When monolayer HfS2 on a polar monolayer of CuInP2Se6 (√3×√3 on 1×1 cells, rotated by 30°, the polar layer strained to fit, the polar layer's dipole towards HfS2, which lies on its side with the Cu) is calculated with HSE06 on r2SCAN+rVV10 geometries (remark: not checked against measurements), the valence band offset (HfS2's edge minus the polar layer's) is -1.107 eV, the valence band edge of HfS2 relative to the vacuum below the polar layer is -7.342 eV, the conduction band offset (HfS2's edge minus the polar layer's) is -1.178 eV and the conduction band edge of HfS2 relative to the vacuum below the polar layer is -5.246 eV.
When single-layer ZrSe2 stacked on polar single-layer CuBiP2Se6 (√3×√3 ZrSe2 on the Cu-free side of the 1×1 polar layer, rotated 30°, polar layer strained to match and polarized away from the interface) is calculated with rev-vdW-DF2 (remark: not checked against measurements), the valence band offset (ZrSe2's edge minus the polar layer's) is 0.305 eV, the valence band edge of ZrSe2 relative to the vacuum below the polar layer is -5.318 eV, the conduction band offset (ZrSe2's edge minus the polar layer's) is -0.476 eV and the conduction band edge of ZrSe2 relative to the vacuum below the polar layer is -4.874 eV.
When monolayer SnS2 on a polar monolayer of α-In2Se3-type Al2Se3 (1×1 on 1×1 cells, the polar layer strained to fit, the polar layer's dipole away from SnS2, which lies on its sixfold side) is calculated with r2SCAN+rVV10 (remark: not checked against measurements), the valence band offset (SnS2's edge minus the polar layer's) is -0.454 eV, the valence band edge of SnS2 relative to the vacuum below the polar layer is -5.059 eV, the conduction band offset (SnS2's edge minus the polar layer's) is -0.348 eV and the conduction band edge of SnS2 relative to the vacuum below the polar layer is -3.104 eV.
When single-layer SnS2 stacked on polar single-layer CuGaP2Se6 (√3×√3/1×1 supercell, twist angle 30°, polar layer strained to match, its polarization pointing toward SnS2, which is on its Cu side) is calculated with rev-vdW-DF2 with spin-orbit coupling (remark: not checked against measurements), the valence band offset (SnS2's edge minus the polar layer's) is -1.161 eV, the valence band edge of SnS2 relative to the vacuum below the polar layer is -6.978 eV, the conduction band offset (SnS2's edge minus the polar layer's) is -0.278 eV and the conduction band edge of SnS2 relative to the vacuum below the polar layer is -5.423 eV.
We ran optB86b-vdW on a H-phase MoTe2 monolayer supported on a polar α-In2Se3-like Ga2Te3 monolayer (2×2 on √3×√3 cells, rotated by 30°, the polar layer strained to fit, the polar layer's dipole away from H-MoTe2, which lies on its sixfold side) (remark: not checked against measurements; rough, as the gap is nearly or fully closed) and found that its valence band offset (H-MoTe2's edge minus the polar layer's) is -0.060 eV, its valence band edge of H-MoTe2 relative to the vacuum below the polar layer is -4.446 eV, its conduction band offset (H-MoTe2's edge minus the polar layer's) is 1.054 eV and its conduction band edge of H-MoTe2 relative to the vacuum below the polar layer is -3.271 eV.